Computed values

amorphous SiO2 with 4.1 OH/nm², band of the O-H stretch of hydrogen-bonded OH bonded to Si (the higher in wavenumber of 2 such; one mode per cell) at the reacting site before the step (O)2Hf(NEtMe)2* + H2O → (O)2Hf(NEtMe)(OH)* + HNEtMe (earlier: Hf(NEtMe)4 binds at O-H and loses NEtMe as HNEtMe, then the grafted group loses NEtMe as HNEtMe to another O-H), 1.5 nm² cell
functional: GGA-PBEsol
remark: one small patch, and a learned potential made the glass
mean bond distance of the stretching bonds: 0.988 angstrom